DFT results

1. LiNaNbS6Ta (R3): GGA-PBE (remark: doubtful: the cell and its end members may not have kept one structure) alloy formation enthalpy from the R3 parent compounds Li2TaNbS6 and Na2TaNbS6 10.43 meV/atom